Q: What does ωB97X-D3(BJ) give for the complex of TaH$_3$Cl$_2$ with BH$_2$CH$_3$ formed when TaH$_2$(CH$_3$)Cl$_2$ and BH$_3$ exchange ligands in the gas phase (spin-zero state)?
A: The B-C distance (bond that the reaction forms) is 1.57 Å and the B-C Mayer bond order (bond that the reaction forms) is 1.25.